Compound  Space group  Method  Voigt–Reuss–Hill shear modulus [GPa]  Hill Young's modulus EH [GPa]  Elastic modulus C11 [GPa]  Elastic modulus C12 [GPa]  Elastic modulus C13 [GPa]  Elastic modulus C33 [GPa]
Pt2CuGa2  P-3m1, No. 164  PET-OMat-S (machine-learned potential)  32.85  91.23  177.3  115.9  109.2  206.1
Pd2Ag2Al  I4/mmm, No. 139  PET-OMat-S (machine-learned potential)  39.69  106.8  165.2  82.52  101.1  141.8